formula; system; method; remark; net GPC (Ru, 300 °C) [atoms/nm²]
Ru(DMPD)2/NH3 thermal ALD process for Ru on Ru(0001); doses: 10 Pa for 2 s then 100 Pa for 10 s, with 5 s purges, dmpd: 2,4-dimethylpentadienyl; a mean-field microkinetic model on rev-vdW-DF2 (worse than guessing on published processes); "this model missed its lab check; the model has no sink for the precursor's carbon, so any that stays limits growth; no growth of Ru, with solid C favoured; that may be false, as this functional puts deposition too far uphill"; 0.0058